Simulation summary

- ordered Ga₀.₆Al₀.₄Sb in Imm2, (100) surface plane, 8.7-Å-thick slab: PBEsol calculated band gap 0.57 eV [observed: Ga0.6Al0.4Sb (alloy, F-43m): band gap = 1.16 eV (300 K, cast ingot, p-type 8.6e17 to 2.8e18 cm-3, optical)]
- BaSrTiSnO6 in I-4, (100) surface, 11.3 Å film: PBEsol ionization potential 6.11 eV
- Bi₂Sb₂S₃Te₃ in Cm, (010) surface plane, 6.2-Å-thick slab: PBEsol (remark: doubtful: the cell's symmetry or starting geometry may have kept it from a lower structure) calculated smallest direct gap 0.355 eV
- SnGe in P63mc, (11-20) surface, 6.5 Å film, hydrogen-capped: r2SCAN calculated smallest direct gap 2.060 eV
- Se₃S in P3₁, Bi dopant on a S site (Bi_S), 1 of 9 replaced: PBEsol lattice constant a 8.185 Å, lattice constant c 4.977 Å, mean distance from the doped site to its 2 nearest neighbours 2.760 Å, change in volume per atom 1.150 %
- ordered Sc₀.₆Al₀.₄N in Immm: PBE lattice constant a 3.055 Å, lattice constant b 4.427 Å, lattice constant c 15.27 Å, density 4.162 g/cm³, mean distance to the nearest neighbour 2.121 Å, shortest distance between two atoms 2.046 Å
- V2B3 in Cmcm, (001) surface, 8.9 Å film: r2SCAN work function 4.73 eV
- CaMg2Sb2 in P-3m1, Ge substituting for Sb, 16.7% Ge: PBEsol lattice constant a 4.616 Å, lattice constant c 7.339 Å, mean distance from the doped site to its 7 nearest neighbours 2.869 Å, change in volume per atom -2.765 %
- SnBaGe₂ in Cmcm, (001) surface plane, 10.4-Å-thick slab: PET-MAD-S 1.6 (machine-learned potential) surface energy 0.30 J/m²
- zinc blende gallium monophosphide, (110) surface plane, 3.8-Å-thick slab: revPBE (remark: doubtful: it includes the strain energy of another functional's geometry) surface energy 0.52 J/m² [observed: surface energy = 1.9 J/m² (zinc-blende, (110) face)]
- gamma-molybdenum monocarbide, Mn dopant on a Mo site (Mn_Mo), dopant: Mn, 25%: PBEsol density of states within about 0.4 eV of the Fermi level 0.306 states/eV per atom
- Sn₂CdPb₃TeSe₅ in Cmmm: PET-OMat-S (machine-learned potential) (remark: doubtful: the cell and its end members may not have kept one structure) energy of mixing from Pb3CdSn2Te6 and Pb3CdSn2Se6 in the Cmmm structure 10.44 meV/atom
- Cu₂Ni in Fm3̄m, (110) surface plane, 11.4-Å-thick slab: r2SCAN (remark: doubtful: it includes the strain energy of another functional's geometry) surface energy 1.45 J/m²
- AgAu₄ in R3̄m, (101̄1) surface plane, 10.1-Å-thick slab: PBE work function 4.96 eV
- Be3Zn3Se3TeS2 in P31m: PBEsol calculated band gap 2.46 eV
- AlInSeTe in Pm: PBE+D3(BJ) formation energy -0.41 eV per atom
- iron monoboride (FeB) in Pnma, (001) surface plane, 5.9-Å-thick slab: MS2 (remark: doubtful: it includes the strain energy of another functional's geometry) surface energy 2.70 J/m²
- GaIn₂ScN₄ in R3̄m, (112̄0) surface plane, 8.0-Å-thick slab: PBEsol surface energy 1.95 J/m²
- NiCuAl3 in P-3m1, Li substituting for Cu, 1 in 6: rev-vdW-DF2 (remark: doubtful: it includes the strain energy of another functional's geometry) substitution energy 0.65 eV
- NiAs-type PbPt, (112̄0) surface plane, 4.3-Å-thick slab: PBEsol work function 4.22 eV
- L10 GaMn, (110) surface plane, 5.6-Å-thick slab: PW91 (remark: doubtful: it includes the strain energy of another functional's geometry) surface energy 1.33 J/m²
- TaWSi2C4 in P3m1, P substituting for C (next to 3 Si and 1 Ta), 1 in 16: r2SCAN lattice constant a 3.186 Å, lattice constant c 11.17 Å, mean distance from the doped site to its 4 nearest neighbours 2.291 Å, change in volume per atom 2.814 %
- w-boron nitride, neutral N vacancy (V_N), 48 atoms per supercell: r2SCAN net spin moment of the cell 1 μB
- InGaAlN3 in P3m1, (11-20) surface, 8.1 Å film: PET-OMAD-S+D3(BJ) (machine-learned potential) surface energy 2.00 J/m²
- BiSb₃STe₅ in Cm: LDA calculated band gap 0.00 eV
- MnCs₂Te₂ in C2/c: r2SCAN+rVV10 largest spin moment on one atom 4.350 μB
- zinc blende aluminium antimonide, (110) surface plane, 4.4-Å-thick slab: PBEsol surface energy 0.54 J/m²
- full-Heusler Pd₂LiGe, (110) surface plane, 6.4-Å-thick slab: r2SCAN density of states within about 0.2 eV of the Fermi level 0.415 states/eV per atom
- Ga₆N₃AsP₂ in P31m, Zn dopant on a Ga site (Zn_Ga) (next to 3 N), dopant: Zn, 16.7%: vdW-DF-cx (remark: doubtful) density of states within about 0.4 eV of the Fermi level 0.129 states/eV per atom
- ordered Sn₀.₂Si₀.₈C in R3m: PBEsol formation energy 0.04 eV per atom
- WTaSe₄ in P6̄m2, Bi dopant on a Se site (Bi_Se) (next to 3 Ta), dopant: Bi, 6.25%: LDA density of states within about 0.4 eV of the Fermi level 0.315 states/eV per atom
- CuCoGeSi in Pmc2₁, (010) surface plane, 17.2-Å-thick slab: PBEsol mean distance to the nearest neighbour 2.307 Å, distance between the film's outermost nuclei 15.86 Å, shortest distance between two atoms 2.235 Å